Si3N4 on the polar faces of GaN, N atom (bonded to 2 Si at 1.73 to 1.76 Å and 1 Ga at 1.98 Å; 0.0 Å from the defect's centre; 1.3 Å into the amorphous Si3N4 from the interface at the Ga face (0001) of GaN) at an N dangling bond (backed by two Si and one Ga) (charge +1; 1.3 Å into the amorphous Si3N4 from the interface at the Ga face (0001) of GaN) in a stack; PBEsol ΔSCF on HSE06 geometries (remark: atoms' shifts narrowly missed their lab check; one small model of the interface; includes a wider rearrangement of the stack; includes this model's interface dipole); core-level N 1s binding-energy shift (relative to the mean line inside the GaN without the defect) 0.32 eV; initial-state part of the N 1s shift (relative to the mean line inside the GaN without the defect) -0.08 eV; final-state (screening) part of the N 1s shift (relative to the mean line inside the GaN without the defect) 0.40 eV
hydroxylated β-Ga2O3(010) surface with 5.8 terminal and 5.8 bridging OH groups per nm², N atom (in C9H17N2Zr; bonded to 2 C and Zr, and to Ga of the surface) of the adsorbed product of the step O-H* + ZrCp(NMe2)3 → O-Zr(C5H5)(NMe2)2* + HNMe2, 0.73 nm⁻² coverage; HSE06 ΔSCF on r²SCAN+rVV10 geometries (remark: not checked against measurements; the product may have lower forms); core-level N 1s binding-energy shift (relative to N bonded to 2 C and Zr in gaseous ZrCp(NMe2)3, a mean over 3 such atoms) 0.14 eV
Al0.25Ga0.75N/GaN(0001) with the Al0.25Ga0.75N coherently strained to the substrate, N atom (bonded to 3 Ga at 1.87 to 2.00 Å and 1 Al at 1.94 Å; 3.2 Å from the defect's centre; 1.0 Å into the Al0.25Ga0.75N from the interface at the Ga face (0001) of GaN) at an N vacancy (charge +3; 1.6 Å into the GaN from the interface at the Ga face (0001) of GaN) in a stack; PBEsol ΔSCF on HSE06 geometries (remark: atoms' shifts narrowly missed their lab check; one small model of the interface; the alloy is an ordered stand-in); core-level N 1s binding-energy shift (relative to the same atom without the defect) 1.23 eV; initial-state part of the N 1s shift (relative to the same atom without the defect) 1.36 eV; final-state (screening) part of the N 1s shift (relative to the same atom without the defect) -0.13 eV
Al2SiO5 on (0001)-oriented GaN, N atom (bonded to 4 Ga at 1.92 to 2.00 Å; 2.0 Å from the defect's centre; 1.5 Å into the GaN from the interface at the Ga face (0001) of GaN) at a Ga dangling bond (backed by three N) (charge 0; spin moment 1 μB; 0.8 Å into the GaN from the interface at the Ga face (0001) of GaN) in a stack; HSE06 ΔSCF (remark: atoms' shifts narrowly missed their lab check; one small model of the interface; the mean of any spin-split line); core-level N 1s binding-energy shift (relative to the same atom without the defect) -0.01 eV